DFT results

We ran r2SCAN on Sc4MgPdAl2 (space group R-3m, #166) and found that its free-carrier plasma energy without interband screening is 2.65 eV, its position of the lowest plasmon resonance is 13.28 eV, its −ε′/ε″ (633 nm) is 0.12, its solar absorptivity of the opaque material is 45 %, its T_vis of a 10 nm film is 28 % and its hyperbolic bandwidth is 0.00 eV. When La2CoAu (space group Amm2, #38) is calculated with r2SCAN, the free-carrier plasma energy without interband screening is 3.98 eV, the minimum unscreened plasma energy over polarizations is 3.73 eV, the position of the lowest plasmon resonance is 11.22 eV, the −ε′/ε″ (633 nm) is 0.32, the solar absorptivity of the opaque material is 40 % and the T_vis of a 10 nm film is 26 %. We ran r2SCAN on ordered NiIn0.5Ga0.5 (space group P63/mmc, #194) and found that its free-carrier plasma energy without interband screening is 5.80 eV, its minimum unscreened plasma energy over polarizations is 4.62 eV, its position of the lowest plasmon resonance is 13.78 eV, its solar absorptivity of the opaque material is 43 %, its T_vis of a 10 nm film is 29 % and its hyperbolic bandwidth is 0.00 eV. We ran r2SCAN on La8Zn2In (space group C2/m, #12) and found that its free-carrier plasma energy without interband screening is 2.43 eV, its minimum unscreened plasma energy over polarizations is 2.23 eV, its position of the lowest plasmon resonance is 10.80 eV, its −ε′/ε″ (633 nm) is 0.46, its solar absorptivity of the opaque material is 32 % and its T_vis of a 10 nm film is 20 %. We ran r2SCAN on Sc2CuSb4 (space group P-4m2, #115) and found that its free-carrier plasma energy without interband screening is 5.15 eV, its minimum unscreened plasma energy over polarizations is 2.60 eV, its position of the lowest plasmon resonance is 15.38 eV, its solar absorptivity of the opaque material is 40 %, its T_vis of a 10 nm film is 22 % and its hyperbolic bandwidth is 0.11 eV. When CePtAl (space group Pnma, #62) is calculated with r2SCAN, the free-carrier plasma energy without interband screening is 2.43 eV, the minimum unscreened plasma energy over polarizations is 2.13 eV, the position of the lowest plasmon resonance is 14.42 eV, the −ε′/ε″ (633 nm) is 0.09, the solar absorptivity of the opaque material is 42 % and the T_vis of a 10 nm film is 27 %. When MgZrNi2 (space group P4/mmm) is calculated with r2SCAN, the free-carrier plasma energy without interband screening is 5.51 eV, the minimum unscreened plasma energy over polarizations is 5.42 eV, the position of the lowest plasmon resonance is 13.66 eV, the solar absorptivity of the opaque material is 42 %, the T_vis of a 10 nm film is 33 % and the hyperbolic bandwidth is 0.00 eV. We ran r2SCAN on BaAg2Ge2 (space group I4/mmm, #139) and found that its free-carrier plasma energy without interband screening is 5.16 eV, its minimum unscreened plasma energy over polarizations is 4.63 eV, its position of the lowest plasmon resonance is 11.38 eV, its solar absorptivity of the opaque material is 48 %, its T_vis of a 10 nm film is 37 % and its hyperbolic bandwidth is 0.00 eV. When HfTi2Ru3 (space group P4/mmm, #123) is calculated with r2SCAN, the free-carrier plasma energy without interband screening is 4.40 eV, the position of the lowest plasmon resonance is 10.59 eV, the solar absorptivity of the opaque material is 45 %, the T_vis of a 10 nm film is 12 %, the hyperbolic bandwidth is 0.00 eV and the mean imaginary part of the interband dielectric function from 800 to 2500 nm is 19. When Ca2IrGa7 (space group P-4m2, #115) is calculated with r2SCAN, the free-carrier plasma energy without interband screening is 4.73 eV, the minimum unscreened plasma energy over polarizations is 2.67 eV, the position of the lowest plasmon resonance is 14.12 eV, the solar absorptivity of the opaque material is 39 %, the T_vis of a 10 nm film is 15 % and the hyperbolic bandwidth is 0.00 eV. We ran r2SCAN on ZrNb2Mo (space group Immm, #71) and found that its free-carrier plasma energy without interband screening is 6.12 eV, its minimum unscreened plasma energy over polarizations is 5.60 eV, its position of the lowest plasmon resonance is 10.68 eV, its −ε′/ε″ (633 nm) is 0.15, its solar absorptivity of the opaque material is 35 % and its T_vis of a 10 nm film is 19 %. We ran r2SCAN on Mo2Ru3Ga (space group P4/mmm, #123) and found that its free-carrier plasma energy without interband screening is 6.60 eV, its minimum unscreened plasma energy over polarizations is 4.65 eV, its solar absorptivity of the opaque material is 35 %, its T_vis of a 10 nm film is 11 %, its hyperbolic bandwidth is 0.00 eV and its mean imaginary part of the interband dielectric function from 800 to 2500 nm is 34. When SrCa12Zn6 (space group Im-3, #204) is calculated with r2SCAN, the free-carrier plasma energy without interband screening is 2.17 eV, the position of the lowest plasmon resonance is 9.31 eV, the −ε′/ε″ (633 nm) is 1.6, the solar absorptivity of the opaque material is 25 %, the T_vis of a 10 nm film is 53 % and the mean imaginary part of the interband dielectric function from 800 to 2500 nm is 36. When IrPtZnGa (space group Pmmm, #47) is calculated with r2SCAN, the free-carrier plasma energy without interband screening is 5.79 eV, the minimum unscreened plasma energy over polarizations is 4.55 eV, the position of the lowest plasmon resonance is 18.10 eV, the −ε′/ε″ (633 nm) is 0.08, the solar absorptivity of the opaque material is 41 % and the T_vis of a 10 nm film is 28 %. When ordered HfIn0.5Al0.5 (space group P4/mmm, #123) is calculated with r2SCAN, the free-carrier plasma energy without interband screening is 5.43 eV, the minimum unscreened plasma energy over polarizations is 4.69 eV, the position of the lowest plasmon resonance is 15.84 eV, the solar absorptivity of the opaque material is 45 %, the T_vis of a 10 nm film is 27 % and the hyperbolic bandwidth is 0.00 eV. We ran r2SCAN on Pd2AgAu3 (space group Fddd, #70) and found that its free-carrier plasma energy without interband screening is 6.14 eV, its minimum unscreened plasma energy over polarizations is 6.08 eV, its −ε′/ε″ (633 nm) is 0.41, its solar absorptivity of the opaque material is 35 %, its T_vis of a 10 nm film is 30 % and its hyperbolic bandwidth is 0.00 eV.